freestanding (001)-oriented monoclinic ZrO₂ (P21/c) thin film with a thickness of 6 cation layers, 2×1 cell, bare, 1 Ca and 1 V_O per 54 Å² cell with Ca substituted for Zr, dopants in the outermost cation layer / r2SCAN on r2SCAN+rVV10 geometries (remark: not checked against measurements) / solution energy (taking up rock-salt CaO and giving off monoclinic ZrO2) -0.579 eV per Ca / change on doping in the vacuum-level step (face near the dopants minus far face) -1.46 eV
freestanding (100)-oriented HfO₂ thin film 6 cation layers thick, cut from the ferroelectric orthorhombic Pca2_1 phase, c is the polar axis, 1×2 cell, bare, 1 Ca substituting Hf plus 1 missing O per 51 Å² cell, in the film's middle layers / one-shot HSE06 on r2SCAN+rVV10 orbitals and geometries (remark: not checked against measurements; the doped film is only metastable; includes a rearrangement of a face) / solution energy (taking up rock-salt CaO and giving off monoclinic HfO2) 1.143 eV per Ca